r²SCAN predicts that S at the Σ5 (310)[001] symmetric tilt grain boundary in fcc Rh (one solute atom per 0.91 nm²) (remark: not checked against measurements) has a surface segregation energy from a substitutional site in bulk Rh, solute left at its as-cleaved site (negative if bound) of -3.80 eV.